Calculated properties

Formula	Space group	Method	Result
W3Al4Ge2	C2	r2SCAN	resistivity–mean free path product along the worst axis 43.5 ×10⁻¹⁶ Ω m²
La5In2Sn2	Cmce, no. 64	r2SCAN	resistivity–mean free path product along the worst axis 47.7 ×10⁻¹⁶ Ω m²; degree of transport spin polarisation 11 %